formula	symmetry	system	method	remark	result
wurtzite-stannite Cu2CdSiS4	-	uniaxial [010] strain of +1.5%, laterally clamped	r2SCAN	-	⟨dNN⟩ 2.239 angstrom; min. Cu–1NN distance 2.303 angstrom; d_max from Cu to its first coordination shell 2.336 angstrom
Ga5AlAs2Sb4	P3m1, #156	at the lattice parameters of Ga5AlP2Sb4	r2SCAN	-	⟨dNN⟩ 2.534 angstrom; ⟨dNN⟩ (As site, 4-fold coordination) 2.502 angstrom
W2VMoC4	R3m, #160	at the lattice parameters of Ti2VMoC4	r2SCAN	-	⟨dNN⟩ 2.130 angstrom; ⟨dNN⟩ (W site, 6-fold coordination) 2.157 angstrom
BeZn2CdSe4	P-42m	on the lattice of BeZn2CdS4	r2SCAN	-	⟨dNN⟩ 2.245 angstrom; ⟨dNN⟩ (Se site, 4-fold coordination) 2.336 angstrom
alpha-CaF2	-	shear strain of +1.12% between the [001] and [110] directions	r2SCAN	-	⟨dNN⟩ 2.346 angstrom; min. F–1NN distance 2.346 angstrom; d_max from F to its first coordination shell 2.364 angstrom
Zn2TiO4	C2/m, #12	at the lattice parameters of Zn2HfO4	r2SCAN	-	⟨dNN⟩ 1.964 angstrom; ⟨dNN⟩ (Ti site, 6-fold coordination) 2.036 angstrom
CaSe2	C2/c, #15	at the lattice parameters of SrSe2	HSE06	-	⟨dNN⟩ 2.660 angstrom; ⟨dNN⟩ (Ca site, 8-fold coordination) 3.204 angstrom
AgLaCu	P4/nmm	on the lattice of MgLaCu	r2SCAN	-	⟨dNN⟩ 2.877 angstrom; ⟨dNN⟩ (Ag site, 8-fold coordination) 2.874 angstrom
β-PbO2	P42/mnm, #136	+1.5% (110) biaxial strain, out-of-plane dimension fixed	r2SCAN	-	⟨dNN⟩ 2.186 angstrom; min. O–1NN distance 2.173 angstrom; d_max from O to its first coordination shell 2.209 angstrom
B3 AlSb	-	shear strain of +2.25% between the [110] and [001] directions	HSE06	-	⟨dNN⟩ 2.660 angstrom; min. Al–1NN distance 2.660 angstrom; d_max from Al to its first coordination shell 2.683 angstrom
InAl2B2As5	R3m, #160	shear strain of +1.12% between the [11-20] and [0001] directions	r2SCAN	-	⟨dNN⟩ 2.260 angstrom; min. As–1NN distance 2.074 angstrom; d_max from As to its first coordination shell 2.528 angstrom
HgC2N2S2	P-1	on the lattice of MnC2N2S2	rVV10	-	⟨dNN⟩ 1.455 angstrom; ⟨dNN⟩ (Hg site, 2-fold coordination) 2.213 angstrom
InAl2As2Sb	Pm, #6	at the lattice parameters of GaAl2As2Sb	HSE06	-	⟨dNN⟩ 2.485 angstrom; ⟨dNN⟩ (In site, 4-fold coordination) 2.650 angstrom
VTe2	P-6m2, #187	at the lattice parameters of MoTe2	r²SCAN+rVV10	-	⟨dNN⟩ 2.693 angstrom; ⟨dNN⟩ (V site, 6-fold coordination) 2.693 angstrom
PbZn3SSe3	Cm, #8	at the lattice parameters of HgZn3SSe3	HSE06	-	⟨dNN⟩ 2.416 angstrom; ⟨dNN⟩ (Pb site, 4-fold coordination) 2.818 angstrom
BaSrS2O6	R-3, #148	at the lattice parameters of BaSrSe2O6	r2SCAN	-	⟨dNN⟩ 1.781 angstrom; ⟨dNN⟩ (S site, 3-fold coordination) 1.539 angstrom
ZnZr2Sn	I4/mmm, #139	at the lattice parameters of MgZr2Sn	r2SCAN	-	⟨dNN⟩ 3.085 angstrom; ⟨dNN⟩ (Zn site, 12-fold coordination) 3.131 angstrom
F	P63/m, #176	at p = 1 GPa	HSE06+D3	-	⟨dNN⟩ 1.388 angstrom; min. F–1NN distance 1.388 angstrom; d_max from F to its first coordination shell 1.388 angstrom
Ta2O5	Pmmn, #59	-	r2SCAN	doubtful: two programs disagree under PBEsol	⟨dNN⟩ 1.902 angstrom
GaGeSbSe4	R3m	on the lattice of ScGeSbSe4	r²SCAN+rVV10	-	⟨dNN⟩ 2.660 angstrom; ⟨dNN⟩ (Ga site, 6-fold coordination) 2.670 angstrom
1T-HfSe2	P-3m1, #164	shear strain of +1.8% between the [1-100] and [11-20] directions	r²SCAN+rVV10	-	⟨dNN⟩ 2.658 angstrom; min. Se–1NN distance 2.658 angstrom; d_max from Se to its first coordination shell 2.674 angstrom
BeZnGe2As4	I-4, #82	uniaxial [110] strain of +1%, laterally clamped	HSE06	-	⟨dNN⟩ 2.344 angstrom; min. As–1NN distance 2.280 angstrom; d_max from As to its first coordination shell 2.461 angstrom
GaAlAs2	P3m1, #156	+1.5% (0001) biaxial strain, out-of-plane dimension fixed	r2SCAN	-	⟨dNN⟩ 2.478 angstrom; min. Ga–1NN distance 2.477 angstrom; d_max from Ga to its first coordination shell 2.486 angstrom
CaCdO2	P3121	on the lattice of SrCdO2	r2SCAN	-	⟨dNN⟩ 2.262 angstrom; ⟨dNN⟩ (Ca site, 4-fold coordination) 2.345 angstrom